Calculated properties

## HfZrO4 (Cmmm), Br on O's site, on the 4g site with 1 Hf + 2 Zr neighbours at a mean 2.10 Å
DD-RSH-CAM results
remark: a lower state may be missing; a charge may not be stable; this method missed its lab check on levels
emission width at 300 K (hole capture at charge 0): 0.63 eV

## c-Si, substitutional N atom
HSE06 hybrid DFT results
remark: this method missed its lab check on levels
emission width at 300 K (electron capture at charge +1): 0.29 eV

## ordered Sc0.125Al0.875N (Cm), Cl interstitial, ordered alloy
DD-RSH-CAM results
remark: a lower state may be missing; not converged with the cell's size; this method missed its lab check on levels
emission width at 300 K (hole capture at charge -1): 0.71 eV

## ordered InAs0.25P0.75 (P-43m), substitutional Ge impurity at the P site, ordered alloy
DD-RSH-CAM results
remark: not converged with the cell's size; this method missed its lab check on levels
emission width at 300 K (electron capture at charge 0): 0.27 eV

## ZnInGaO4 (R3m), Ir on Ga's site
DD-RSH-CAM results
emission width at 300 K (hole capture at charge 0): 0.64 eV

## B-Nb2O5 (C2/c), interstitial C
HSE06 hybrid DFT results
remark: a lower state may be missing; this method missed its lab check on levels
emission width at 300 K (hole capture at charge +3): 0.74 eV

## tetragonal MgF2, substitutional Fe impurity at the Mg site
DD-RSH-CAM results
remark: this method missed its lab check on levels
emission width at 300 K (hole capture at charge 0): 0.91 eV

## GaAl7N8 (Cm), Bi on Ga's site, an ordered alloy
DD-RSH-CAM results
emission width at 300 K (hole capture at charge 0): 0.57 eV

## beta-Si3N4 (P63/m), O interstitial
DD-RSH-CAM results
remark: a lower state may be missing; this method missed its lab check on levels
emission width at 300 K (hole capture at charge -2): 0.85 eV

## zincblende Ge0.5Si0.5, substitutional Gd impurity at the Si site
DD-RSH-CAM results
remark: not converged with the cell's size; a charge may not be stable; this method missed its lab check on levels
emission width at 300 K (electron capture at charge 0): 0.30 eV

## zinc-blende InP (F-43m), interstitial Ti
DD-RSH-CAM results
remark: a lower state may be missing; this method missed its lab check on levels
emission width at 300 K (electron capture at charge +3): 0.26 eV

## tetragonal BaTiO3 (P4mm), substitutional Fe impurity at the Ti site
DD-RSH-CAM results
remark: the perfect host is probably unstable at 0 K; this method missed its lab check on levels
emission width at 300 K (hole capture at charge -2): 0.72 eV

## InAl7N8 (Cm), Er on In's site, an ordered alloy
HSE06 hybrid DFT results
emission width at 300 K (electron capture at charge +1): 0.56 eV

## alpha-quartz GeO2 (P3121), W on Ge's site
DD-RSH-CAM results
emission width at 300 K (hole capture at charge +1): 0.90 eV

## h-BN (P63/mmc), P on N's site
HSE06 hybrid DFT results
emission width at 300 K (hole capture at charge -1): 0.57 eV

## CuAu-ordered Ga0.5Al0.5As (P-4m2), substitutional W impurity at the Ga site, ordered alloy
DD-RSH-CAM results
emission width at 300 K (hole capture at charge 0): 0.20 eV